Calculated properties

| Compound | Symmetry | System | Method | Remark | Surface energy [J/m2] |
|---|---|---|---|---|---|
| anosovite-type tantalum(V) nitride (001) | - | 20.7 Å film | DFT (r2SCAN) | doubtful: it includes the strain energy of another functional's geometry | 1.89 |
| W3Mo (0001) | No. 166 | 5.5 Å film | EAM (force field) | - | 3.17 |
| beta-iron monoboride (001) | - | 4.0 Å film | DFT (PBE) | - | 2.66 |
| Fe2SeTe (11-20) | No. 187 | 5.8 Å film | DFT (PBEsol) | - | 0.85 |
| NbNiAl2 (100) | No. 119 | 9.4 Å film | DFT (r2SCAN) | doubtful: it includes the strain energy of another functional's geometry | 1.93 |
| In3P2Sb (11-20) | No. 156 | 6.5 Å film | PET-OMAD-S (machine-learned potential) | - | 0.55 |
| WIrO4 | Cmmm | (010) surface, 10.0 Å film | SevenNet-l3i5 (machine-learned potential) | - | 0.85 |
| IrCuGe2 (010) | No. 58 | 9.8 Å film | PW91 | doubtful: it includes the strain energy of another functional's geometry | 1.15 |
| Li2MgZrO4 | I-4m2 | (100) surface, 10.5 Å film | optB86b-vdW | doubtful: it includes the strain energy of another functional's geometry | 1.13 |
| WGeSi (001) | No. 63 | 4.6 Å film | PW91 | doubtful: it includes the strain energy of another functional's geometry | 1.72 |
| Cu2SnS3 | Cc | (010) surface, 5.7 Å film | PET-OMat-S (machine-learned potential) | - | 0.40 |
| wurtzite magnesium selenide (10-10) | - | 11.0 Å film | PBE+D3(BJ) | doubtful: it includes the strain energy of another functional's geometry | 0.59 |
| Rb2LiRhCl6 (10-10) | No. 164 | 17.9 Å film | DFT (r2SCAN) | doubtful: it includes the strain energy of another functional's geometry | 0.14 |
| GeTiO4 | P-421m | (100) surface, 6.8 Å film | rigid-ion Morse (force field) | - | 1.94 |
| Ga3PAs2 (010) | No. 44 | 12.0 Å film | DFT (r2SCAN) | doubtful: it includes the strain energy of another functional's geometry | 0.72 |
| MnFe (101) | No. 123 | 5.9 Å film | DFT (PBEsol) | doubtful | 3.18 |